Computed values

MFM capacitor at V = 0 (film: Pca21 HfO2 (001), both electrodes: ZrN (111) with N termination), 8 cation planes thick, rock-salt ZrN strained to fit the film, abrupt single-domain model, polarization counted from cubic fluorite, at the interface that the polarization points away from by r²SCAN+rVV10 (remark: not checked against measurements; the electrode is strained by up to 6.9%; an electrode reconstructed; the film reconstructed here) → distance along the interface normal from the film's last cations to the 1st electrode layer 3.90 Å, electrode rumpling (first atomic layer) 0.09 Å, total Bader charge in the interface-side half of the electrode slab 3.15 e/nm², average Bader charge of the film's outermost O atoms -1.31 e, maximum vertical offset Δz of the film's O from its outermost cations (positive toward the electrode) 1.25 Å
shorted ferroelectric capacitor with P4mm BaTiO3(001) meeting the terminal Ru plane of RuAl(001) at both interfaces, 16 cation planes thick, ending in TiO2 below and BaO above, CsCl-type RuAl strained to fit the film, abrupt single-domain model, polarized toward the top interface, at the interface that the polarization points away from by r²SCAN+rVV10 (remark: not checked against measurements; the electrode is strained by up to 5.9%) → distance along the interface normal from the film's last cations to the 1st electrode layer 2.10 Å, electrode rumpling (first atomic layer) 0.00 Å, total Bader charge in the interface-side half of the electrode slab 1.60 e/nm², average Bader charge of the film's outermost O atoms -1.19 e, maximum vertical offset Δz of the film's O from its outermost cations (positive toward the electrode) 0.04 Å
Ag(001)/P4mm-BaTiO3(001)/Ag(001) junction in short circuit, 16 cation planes thick, ending in TiO2 below and BaO above, fcc Ag strained to fit the film, abrupt single-domain model, polarized toward the top interface, at the interface that the polarization points away from by r²SCAN+rVV10 (remark: not checked against measurements) → distance along the interface normal from the film's last cations to the 1st electrode layer 2.50 Å, electrode rumpling (first atomic layer) 0.00 Å, total Bader charge in the interface-side half of the electrode slab 1.28 e/nm², average Bader charge of the film's outermost O atoms -1.23 e, maximum vertical offset Δz of the film's O from its outermost cations (positive toward the electrode) 0.17 Å
wurtzite AlN (0001) film sandwiched between short-circuited SrO-terminated SrRuO3(001) electrodes, 8 cation planes thick, cubic perovskite SrRuO3 strained to fit the film, abrupt single-domain model, at the interface that the polarization points away from by r²SCAN+rVV10 (remark: not checked against measurements; an electrode reconstructed) → distance along the interface normal from the film's last cations to the 1st electrode layer 2.94 Å, electrode rumpling (first atomic layer) 0.51 Å, total Bader charge in the interface-side half of the electrode slab 3.12 e/nm², average Bader charge of the film's outermost N atoms -2.24 e, maximum vertical offset Δz of the film's N from its outermost cations (positive toward the electrode) 0.60 Å
short-circuited HfN(111)/Al0.67Sc0.33N(0001)/HfN(111) capacitor with a wurtzite film and N-terminated electrodes, 8 cation planes thick, ordered alloy with zigzag chains of the rarer cation, rock-salt HfN strained to fit the film, abrupt single-domain model, at the interface that the polarization points away from by r²SCAN+rVV10 (remark: not checked against measurements; an electrode reconstructed) → distance along the interface normal from the film's last cations to the 1st electrode layer 3.28 Å, electrode rumpling (first atomic layer) 0.33 Å, total Bader charge in the interface-side half of the electrode slab 3.28 e/nm², average Bader charge of the film's outermost N atoms -2.10 e, maximum vertical offset Δz of the film's N from its outermost cations (positive toward the electrode) 0.68 Å
KNbO3(001) thin-film capacitor (polar tetragonal P4mm phase) with VN(001) electrodes at zero bias (short circuit), 17 cation planes thick, ending in NbO2, rock-salt VN strained to fit the film, abrupt single-domain model, at the interface that the polarization points away from by r²SCAN+rVV10 (remark: not checked against measurements) → distance along the interface normal from the film's last cations to the 1st electrode layer 2.35 Å, electrode rumpling (first atomic layer) 0.19 Å, total Bader charge in the interface-side half of the electrode slab 1.45 e/nm², average Bader charge of the film's outermost O atoms -1.24 e, maximum vertical offset Δz of the film's O from its outermost cations (positive toward the electrode) 0.26 Å
KNbO3(001) thin-film capacitor (polar tetragonal P4mm phase) with TiC(001) electrodes at zero bias (short circuit), 16 cation planes thick, ending in NbO2 below and KO above, rock-salt TiC strained to fit the film, abrupt single-domain model, polarized away from the top interface, at the interface that the polarization points away from by r²SCAN+rVV10 (remark: not checked against measurements; the electrode is strained by up to 8.1%) → distance along the interface normal from the film's last cations to the 1st electrode layer 2.63 Å, electrode rumpling (first atomic layer) 1.09 Å, total Bader charge in the interface-side half of the electrode slab 2.80 e/nm², average Bader charge of the film's outermost O atoms -1.26 e, maximum vertical offset Δz of the film's O from its outermost cations (positive toward the electrode) 0.18 Å
Ag(001)/P4mm-PbZr0.5Ti0.5O3(001)/Ag(001) junction in short circuit, 17 cation planes thick, ending in PbO, ordered alloy, fcc Ag strained to fit the film, single domain, at the interface that the polarization points away from by r²SCAN+rVV10 (remark: not checked against measurements; an interface reacted) → distance along the interface normal from the film's last cations to the 1st electrode layer 2.51 Å, electrode rumpling (first atomic layer) 0.00 Å, total Bader charge in the interface-side half of the electrode slab 2.48 e/nm², average Bader charge of the film's outermost O atoms -1.17 e, maximum vertical offset Δz of the film's O from its outermost cations (positive toward the electrode) 1.14 Å
ferroelectric o-phase (Pca21) Hf0.5Zr0.5O2 (001) layer between two grounded Mo (110) contacts, 8 cation planes thick, ordered alloy, bcc Mo strained to fit the film, abrupt single-domain model, polarization counted from cubic fluorite, with 1/2 O removed for each outermost cation at its top interface, polarized away from the top interface, at the interface that the polarization points away from by r²SCAN+rVV10 (remark: not checked against measurements) → distance along the interface normal from the film's last cations to the 1st electrode layer 2.68 Å, electrode rumpling (first atomic layer) 0.19 Å, total Bader charge in the interface-side half of the electrode slab -0.16 e/nm², average Bader charge of the film's outermost O atoms -1.26 e, maximum vertical offset Δz of the film's O from its outermost cations (positive toward the electrode) 1.31 Å
tetragonal-phase (P4mm) PbTiO3(001) with RuO2-terminated SrRuO3(001) top and bottom contacts shorted together, 17 cation planes thick, ending in PbO, cubic perovskite SrRuO3 strained to fit the film, abrupt single-domain model, with Sr in place of all the outermost cations at its top interface, polarized toward the top interface, at the interface that the polarization points toward by r²SCAN+rVV10 (remark: not checked against measurements) → distance along the interface normal from the film's last cations to the 1st electrode layer 1.78 Å, electrode rumpling (first atomic layer) 0.09 Å, total Bader charge in the interface-side half of the electrode slab -2.77 e/nm², average Bader charge of the film's outermost O atoms -1.20 e, maximum vertical offset Δz of the film's O from its outermost cations (positive toward the electrode) -0.23 Å
a shorted capacitor of tetragonal (P4mm) PbZr0.5Ti0.5O3 (001) between RuO2-ended SrRuO3(001) electrodes, 17 cation planes thick, ending in PbO, ordered alloy, cubic perovskite SrRuO3 strained to fit the film, abrupt single-domain model, at the interface that the polarization points away from by r²SCAN+rVV10 (remark: not checked against measurements) → distance along the interface normal from the film's last cations to the 1st electrode layer 2.32 Å, electrode rumpling (first atomic layer) 0.12 Å, total Bader charge in the interface-side half of the electrode slab 0.07 e/nm², average Bader charge of the film's outermost O atoms -1.04 e, maximum vertical offset Δz of the film's O from its outermost cations (positive toward the electrode) 0.39 Å
(0001)-oriented wurtzite Al0.67Sc0.33N between shorted (110)-oriented molybdenum electrodes, 10 cation planes thick, ordered alloy with zigzag chains of the rarer cation, bcc Mo strained to fit the film, abrupt single-domain model, at the interface that the polarization points away from by r²SCAN+rVV10 (remark: not checked against measurements) → distance along the interface normal from the film's last cations to the 1st electrode layer 2.55 Å, electrode rumpling (first atomic layer) 0.28 Å, total Bader charge in the interface-side half of the electrode slab 3.39 e/nm², average Bader charge of the film's outermost N atoms -2.02 e, maximum vertical offset Δz of the film's N from its outermost cations (positive toward the electrode) 0.86 Å